r²SCAN+rVV10 run on Eu2OI2 (space group Ibam) finished: average Bader volume per Eu atom = 21.3 Å3, average Bader volume per O atom = 15.1 Å3, average Bader volume per I atom = 45.3 Å3
DFT (r2SCAN) run on beta-SrNH finished: average Bader volume per Sr atom = 18.0 Å3, average Bader volume per N atom = 19.6 Å3, average Bader volume per H atom = 4.0 Å3
DFT (r2SCAN) run on K2SbB3O8 (space group P2_1/c) finished: average Bader volume per K atom = 19.4 Å3, average Bader volume per Sb atom = 8.8 Å3, average Bader volume per B atom = 1.5 Å3, average Bader volume per O atom = 15.3 Å3
DFT (r2SCAN) run on CsH3Se2O8 (space group P2_1/c) finished: average Bader volume per Cs atom = 36.9 Å3, average Bader volume per H atom = 1.4 Å3, average Bader volume per Se atom = 8.8 Å3, average Bader volume per O atom = 18.5 Å3
r²SCAN+rVV10 run on Cu2GaTe3 (space group Cc) finished: average Bader volume per Cu atom = 16.5 Å3, average Bader volume per Ga atom = 18.1 Å3, average Bader volume per Te atom = 35.0 Å3
DFT (r2SCAN) run on SrAg3F12 (space group R-3c) finished: average Bader volume per Ag atom = 14.2 Å3, average Bader volume per Sr atom = 16.4 Å3, average Bader volume per F atom = 13.2 Å3
DFT (r2SCAN) run on Ca2Pt4AgGa3 (space group P-4m2) finished: average Bader volume per Ca atom = 13.5 Å3, average Bader volume per Pt atom = 24.8 Å3, average Bader volume per Ag atom = 18.6 Å3, average Bader volume per Ga atom = 14.7 Å3
r²SCAN+rVV10 run on C2H4Cl2Pt (space group P-1) finished: average Bader volume per Pt atom = 20.0 Å3, average Bader volume per C atom = 10.3 Å3, average Bader volume per H atom = 6.0 Å3, average Bader volume per Cl atom = 27.8 Å3
r²SCAN+rVV10 run on potassium calcium uranium selenide (K3Ca2USe6) (space group C2/m) finished: average Bader volume per K atom = 21.5 Å3, average Bader volume per Ca atom = 14.0 Å3, average Bader volume per U atom = 19.8 Å3, average Bader volume per Se atom = 39.5 Å3
r²SCAN+rVV10 run on lithium indium aluminum bromide (LiInAlBr5) (space group C2/c) finished: average Bader volume per Li atom = 4.1 Å3, average Bader volume per In atom = 31.4 Å3, average Bader volume per Al atom = 5.4 Å3, average Bader volume per Br atom = 40.6 Å3
DFT (r2SCAN) run on InGa2 intermetallic (space group P6_3/mmc) finished: average Bader volume per In atom = 23.9 Å3, average Bader volume per Ga atom = 19.6 Å3
r²SCAN+rVV10 run on La4IrPSe2 (space group P2/m) finished: average Bader volume per La atom = 22.6 Å3, average Bader volume per Ir atom = 33.5 Å3, average Bader volume per P atom = 31.9 Å3, average Bader volume per Se atom = 34.0 Å3
DFT (r2SCAN) run on Ca2CuScO3Se (space group P4/nmm) finished: average Bader volume per Ca atom = 12.9 Å3, average Bader volume per Cu atom = 13.7 Å3, average Bader volume per Sc atom = 8.2 Å3, average Bader volume per O atom = 15.4 Å3, average Bader volume per Se atom = 26.7 Å3
DFT (r2SCAN) run on Sc8PSe3S4 (space group R-3m) finished: average Bader volume per Sc atom = 11.0 Å3, average Bader volume per P atom = 27.1 Å3, average Bader volume per Se atom = 28.4 Å3, average Bader volume per S atom = 25.3 Å3
r²SCAN+rVV10 run on C10H9BrO2 (space group P-1) finished: average Bader volume per C atom = 10.0 Å3, average Bader volume per H atom = 5.6 Å3, average Bader volume per O atom = 16.6 Å3, average Bader volume per Br atom = 34.2 Å3
DFT (r2SCAN) run on yttrium gallium carbide (Y4Ga2C) (space group I4/mmm) finished: average Bader volume per Y atom = 17.9 Å3, average Bader volume per Ga atom = 39.5 Å3, average Bader volume per C atom = 18.2 Å3